DFT results

gaseous WF3(NH2), name: amidotrifluorotungsten | binary-encounter-Bethe (BEB) theory on Hartree-Fock orbitals with an ωB97M-V threshold (remark: not checked against measurements; Hartree-Fock's electronic state may differ from DFT's) | maximum total ionisation cross section by electron impact: 9.17 Å² | peak position of the electron-impact ionization cross section: 101 eV
adsorbed CH3NH2 on ε-TaN(10-11) (N termination) | detailed balance with unit sticking on r²SCAN+rVV10//rev-vdW-DF2 (remark: the same calculation in rev-vdW-DF2 missed its lab check on binding energies) | base-10 logarithm of the desorption rate constant in s⁻¹ at 200 °C: -4.2 | base-10 logarithm of the desorption rate constant in s⁻¹ at 300 °C: -0.7 | base-10 logarithm of the desorption rate constant in s⁻¹ at 400 °C: 1.8
gas-phase dissociation Sc(MeCp)3 → Sc(MeCp)2 + MeCp | PBE0-D3(BJ)//ωB97X-D3(BJ) (remark: not checked against measurements) | D_0: 2.89 eV
CH2C(CH2)NH2(a) → CH2C(CH2)NH(a) + H(a) on the Al-terminated (001) face of θ-CuAl2 | r²SCAN+rVV10//rev-vdW-DF2 (remark: not checked against measurements; the surface itself rearranges) | reaction energy relative to isolated adsorbed species, without coadsorbate interactions: -0.77 eV
bare W(110), C atom (bonded to 3 H and N; one of 3 alike) of intact adsorbed NMe3, coverage 0.88 per nm² | r²SCAN ΔSCF on r²SCAN+rVV10 geometries (remark: its lab check passed, but had no case like this) | C 1s core-level binding energy (CLBE, Fermi-level reference, aligned to one measured peak): 285.68 eV
gas-phase dissociative electron attachment e⁻ + Se(NH2)(NEtMe) → Se(NEtMe)⁻ + NH2 | r²SCAN-D4//ωB97X-D3(BJ) (remark: not checked against measurements) | minimum energy thermochemically required for the reaction at 0 K: 0.62 eV
Σ3 (112) symmetric tilt grain boundary about the [1-10] axis in CsCl-type RuAl, with Mg substituting for Al, solute coverage 1.15 atoms/nm² | RPBE (remark: not checked against measurements) | segregation energy from the same sort of site in bulk RuAl (negative if bound) at the most stable site: -0.30 eV
(Ca, Si)-codoped w-Al0.67Sc0.33N with Ca on 2.08% and Si on 2.08% of cation sites, fully relaxed, single Al30Sc16SiCaN48 SQS | GGA-PBEsol | static k value perpendicular to the c-axis at fixed strain: 10.11 | static dielectric constant parallel to c at constant strain, ε∥^S: 13.98
antipolar orthorhombic (Pbca) HfO2 with Lu on 12.5% of the cation sites and Nb on 12.5% of the cation sites, stress-free, one quasi-random Hf24Lu4Nb4O64 cell | r²SCAN (remark: not checked against measurements) | min(apc, bpc, cpc): 5.011 Å | intermediate edge length of the pseudocubic cell: 5.074 Å | longest pseudocubic axis: 5.233 Å
adsorbate-free Ru(0001), surface Ru atom (bonded to H and 9 Ru; level with the adsorbate-free surface's top heavy atom; one of 2 alike) beside reacted MeSH (split into CH3S (on Ru) and H (on Ru)), at a coverage of 0.99/nm² | RPBE ΔSCF on r²SCAN+rVV10 geometries (remark: its lab check passed, but had no case like this; other products may be lower) | Ru 3d5/2 core-level binding energy (CLBE, Fermi-level reference, aligned to one measured peak): 279.69 eV | binding energy offset of the ruthenium 3d5/2 photoemission peak from the substrate's own peak: -0.31 eV
amorphous SiO2 with 4.1 OH per nm², reaction O-[C3H9Si]* + Mo(NMe2)4 → O-Mo(NMe2)3* + [C3H9Si]NMe2 (Mo(NMe2)4 = tetrakis(dimethylamido)molybdenum) at a full inhibitor layer of (dimethylamino)trimethylsilane (bound by SiMe3(NMe2) + H* → SiC3H9* + C2H7N; 2.8 per nm²), 1.45 nm² cell | rev-vdW-DF2//r²SCAN+rVV10 (remark: not checked against measurements; one patch of a glass that a learned potential made; the slab has a lower form) | ΔE‡ relative to the separated reactants: 2.47 eV | energy barrier with respect to the adsorbed state: 2.89 eV | reaction energy between isolated reactants and isolated products: 0.18 eV
Mo(110) with half a monolayer of O adsorbed at three-fold hollows in a (2×1) pattern, Cl atom (in CH3AlCl; bonded to Al, and to Mo of the surface) of reacted AlMe2Cl (split into CH3AlCl (on Mo and O) and CH3 (on Mo)), at a coverage of 0.89/nm² | PBEsol ΔSCF on r²SCAN+rVV10 geometries (remark: not checked against measurements; other products may be lower) | core-level Cl 2p3/2 binding-energy shift (relative to Cl bonded to Al in gaseous AlMe2Cl, after adding the adsorbate-free surface's work function): -0.90 eV